{"compound": "Zr2VGe6", "space_group": "No. 21", "method": "HSE06 hybrid DFT", "heat of formation [eV per atom]": -0.41}